Calculated properties

Cu(P(CH3)3)(acac) adsorbed on Al-terminated θ-CuAl2(001) precovered with 21.9 Cu per nm² (1.83 nm² cell, acac: acetylacetonate) was studied in rev-vdW-DF2 (remark: the surface itself rearranges; a bond is so stretched that an adsorbate may be little more than its pieces; the layer rearranges into a lower form than its reference; an adsorbed state may be short-lived; it may split as it lands; the layer is metastable), where its minimum Cu-Cu bond length between adsorbate and surface equals 2.41 Å, its closest O(ads)–Cu(surf) contact equals 2.05 Å, its closest C(ads)–Cu(surf) contact equals 2.17 Å, its longest C-C bond length in the adsorbate equals 1.51 Å, its longest C-O bond length in the adsorbate equals 1.28 Å and its length of the Cu–P bond in the adsorbed state equals 2.24 Å.